1. Al- and F-doped o-ZrO₂ (Pca2₁), Al on 12.5% of cation sites and F on 6.25% of anion sites, cell and ions relaxed to zero stress, single Zr₂₈Al₄O₆₀F₄ SQS cell, single-domain state, 1 along the long axis, 3 along P measured from the fluorite phase: r2SCAN meta-GGA (remark: not checked against measurements; the polar phase is strongly distorted; a more distorted form of the stress-free polar phase is lower) elastic constant C11 224 GPa, elastic constant C22 367 GPa, elastic constant C33 348 GPa, elastic constant C23 138 GPa, elastic constant C13 57 GPa, elastic constant C12 108 GPa
2. Br₂ on clean RuAl(110), coverage 1.00 per nm², reacted: split into 2 × Br (on Ru), 1 Br-Br bond opened: vdW-DF2 shortest bond from adsorbate Br to surface Ru 2.69 Å
3. surface-bound Al(C₂H₅) on aluminum-terminated θ-CuAl₂(001): RPBE//rev-vdW-DF2 (remark: the same calculation in rev-vdW-DF2 missed its lab check) formation energy (against Al(s), CH4(g) and H2(g)) 1.56 eV
4. a free-standing (101) film of 4 cation layers cut from anatase (I41/amd) TiO2, at -2% biaxial strain, bare: one-shot HSE06 on r2SCAN+rVV10 orbitals and geometries (remark: not checked against measurements; the k-mesh can miss a band edge) ionisation energy (mean of both faces) 8.39 eV
5. gaseous ZnCpMe⁻, doublet, rearranged, anion of: (cyclopentadienyl)(methyl)zinc: ωB97X-D3(BJ) (remark: the ion is at best metastable) zero-point energy 3.174 eV
6. α-cristobalite SiO2(101) with 4.9 single silanols per nm², reaction O-Ta(NMe2)4* + H2O → O-Ta(NMe2)3(OH)* + HNMe2 (co-reactant's ligand exchange; following O-H* + Ta(NMe2)5 → O-Ta(NMe2)4* + HNMe2; the grafted Ta is bonded to one O of the surface), 1.63 nm² cell: transition-state theory on HSE06-D3(BJ)//r2SCAN+rVV10 (remark: r2SCAN+rVV10 missed its lab check on barriers) log10 of the rate of crossing the barrier in s⁻¹ (from the gas at 1 Torr, per free site, 100 °C) 5.1, log10 of the rate of crossing the barrier in s⁻¹ (from the gas at 1 Torr, per free site, 200 °C) 4.4, log10 of the rate of crossing the barrier in s⁻¹ (from the gas at 1 Torr, per free site, 300 °C) 3.9, log10 of the rate of crossing the barrier in s⁻¹ (from the gas at 1 Torr, per free site, 400 °C) 3.6, log10 of the rate constant of crossing the barrier in s⁻¹ (from the adsorbed state, 100 °C) 7.7, log10 of the rate constant of crossing the barrier in s⁻¹ (from the adsorbed state, 200 °C) 8.6
7. bixbyite In2O3 (space group Ia-3), Ca on In's site, charge -1, on the In site with 6 O at 2.18 Å: r2SCAN meta-GGA (remark: such values missed their lab check, which had only other elements) initial-state In 3d binding-energy shift from the perfect crystal (mean over 6 atoms 3.4 Å from the defect's centre) -0.43 eV, initial-state In 3d binding-energy shift from the perfect crystal (mean over 3 atoms 3.8 Å from the defect's centre) -0.35 eV
8. [MoO₂(O₂)₂]²⁻(aq), roughly pentagonal pyramidal, singlet, ligand bound by 4 O; ligand, in any protonation state: peroxide: ωB97M-V/SMD//B3LYP-D4 with 12 explicit outer waters total intrinsic atomic orbital charge on the outer waters -0.55 e
9. GaAs, ruthenium at an interstitial site (Ruᵢ): r2SCAN meta-GGA (remark: the spin is unsure; a lower state may be missing) unpaired electrons (charge +2) 0.0, unpaired electrons (charge +1) 1, unpaired electrons (charge 0) 2, local moment on the Ru atom (charge +1, in its PAW sphere) 0.82 μB, local moment on the Ru atom (charge 0, in its PAW sphere) 1.50 μB
10. amorphous indium gallium zinc oxide with an atomic ratio of In:Ga:Zn = 4:2:3, nearest metal to an H on metal at an O vacancy holding one H (charge -1; with two electrons trapped on metals): HSE06 ΔSCF on r2SCAN geometries (remark: not checked against measurements; a learned potential made the glass; without the cell's charged background, about 0.2 eV higher per unit of positive charge; most sites may ionize in a larger cell; some sites include a lasting rearrangement of the glass; most sites are probably less stable than at charge +1) core-level In 3d binding-energy shift (relative to its element's mean in the defect-free film, mean over 5 sites where that is In) 0.14 eV, core-level In 3d binding-energy shift (relative to its element's mean in the defect-free film, lowest of 5 sites where that is In) -0.32 eV, core-level In 3d binding-energy shift (relative to its element's mean in the defect-free film, highest of 5 sites where that is In) 0.56 eV
11. the gas-phase ion-pair formation e⁻ + GeMe4 → GeMe3⁺ + CH3⁻ + e⁻: r2SCAN-D4//ωB97X-D3(BJ) (remark: not checked against measurements) thermochemical threshold energy at 0 K 9.66 eV
12. 3R-MoS2 (space group R3m), interstitial H: r2SCAN+rVV10 with HSE06 band edges (remark: a lower state may be missing; not checked against measurements) highest stable charge 1 e, lowest stable charge -1 e
13. amorphous Si₃N₄, surface groups: 4.3 NH₂/nm² + 4.3 NH/nm², reaction [C2H3O2]* + WCl5 → Cl* + [C2H3O2]WCl4 at a full inhibitor layer of acetic acid (bound by AcOH + NH2* → C2H3O2* + NH3; 4.3 per nm²), less one molecule per cell,, in-plane cell area 1.16 nm², pressure of the gas 10 Pa: transition-state theory on optB88-vdW//r2SCAN+rVV10 (remark: not checked against measurements; its edge-sharing tetrahedra may be unusually reactive; one patch of a glass that a learned potential made; the slab has a lower form; with estimated vibrations) log10 of the net rate per site in s⁻¹, ignoring competing reactions (250 °C) -6.6, log10 of the net rate per site in s⁻¹, ignoring competing reactions (400 °C) -5.4, log10 of the net rate per site in s⁻¹, ignoring competing reactions (550 °C) -4.6
14. loss of one H atom from adsorbed AlH₂(CH₃) to the Al/Ni-terminated NiAl(110) surface, leaving AlH(CH₃)* and H*: rev-vdW-DF2 (remark: this method puts whole depositions too far uphill) reaction energy (each species adsorbed separately) -0.21 eV
15. RuSi (space group Pm3̄m), oxygen at an interstitial site (Oᵢ), p(O₂) = 1 bar, compound formation neglected: r2SCAN meta-GGA (remark: not checked against measurements) log10 of the solubility in O atoms per host atom (100 °C) -26.8, log10 of the solubility in O atoms per host atom (400 °C) -16.6, log10 of the solubility in O atoms per host atom (800 °C) -11.8
16. bare (100) face of TiN, MoO2Br2 adsorbed on a full inhibitor layer of bis(dimethylamino)dimethylsilane (bound by SiMe2(NMe2)2 → SiC4H12N* + C2H6N*; 1.1 per nm²), simulation cell cross-section 1.78 nm²: transition-state theory on rev-vdW-DF2//r2SCAN+rVV10 (remark: not checked against measurements; with estimated vibrations) Arrhenius activation energy of molecular desorption (400 °C) 3.31 eV, log10 of the rate constant of molecular desorption in s⁻¹ (250 °C) -12.8, log10 of the rate constant of molecular desorption in s⁻¹ (400 °C) -5.7, log10 of the rate constant of molecular desorption in s⁻¹ (550 °C) -1.2